- Fm3̄m CaS(100)/Pnma Ca₂Si(001) stack: r²SCAN+rVV10 work of separation 0.778 J m⁻², shortest film–substrate distance 2.80 Å, interfacial dipole -0.299 eV